Q: What does PBE0 give for triclinic Lu8Si4O21 (P1)?
A: The magnetic moment is 0.00 μB per atom.